Calculated properties

[r²SCAN with semicore states] amorphous multicomponent oxide with In, Ga and Zn cations in a mole ratio of 2:1:2, O atom (bonded to 3 In at 2.11 to 2.15 Å), defect-free, quenched sample 1 (remark: such values missed their lab check; a learned potential made the glass): ¹⁷O NMR quadrupolar coupling parameter C_Q = 4.27 MHz
[r2SCAN] amorphous In-Ga-Zn oxide (In:Ga:Zn = 2:2:1), O atom (bonded to 3 In and 1 Ga at 1.94 to 2.34 Å), defect-free, quenched sample 7 (remark: such values missed their lab check; a learned potential made the glass): ¹⁷O NMR quadrupolar coupling parameter C_Q = -2.69 MHz, EFG asymmetry parameter η = 0.79
[LAK on r²SCAN geometries] a-InGaZnO₄ model prepared by cooling at 3 K/ps, O atom (bonded to 2 In and 1 Ga; 2.57 Å from the defect) at an O vacancy holding one H (charge -1; as H on metal; the missing O was bonded to 1 In and 2 Ga; nearest metals Ga at 1.6 Å, In at 1.6 Å, Ga at 2.2 Å, In at 3.1 Å and Ga at 3.6 Å) (remark: such values missed their lab check; a learned potential made the glass; metals trap two of the electrons, and in HSE06 such forms are almost never as stable as charge +1): ¹⁷O NMR quadrupolar coupling parameter C_Q = 5.21 MHz
[r2SCAN] amorphous multicomponent oxide with In, Ga and Zn cations in a mole ratio of 5:1:3, O atom (bonded to 2 In, 1 Ga and 1 Zn; 3.98 Å from the defect) at interstitial H (charge -1; as a hydroxyl; nearest metals Zn at 2.3 Å, Zn at 2.6 Å, Zn at 2.6 Å, In at 2.7 Å and Ga at 3.0 Å) (remark: such values missed their lab check; a learned potential made the glass; it may ionize in a larger cell; metals trap two of the electrons, and in HSE06 such forms are almost never as stable as charge +1; the sign means little, as η is near 1): ¹⁷O NMR quadrupolar coupling parameter C_Q = -2.23 MHz, EFG asymmetry parameter η = 0.99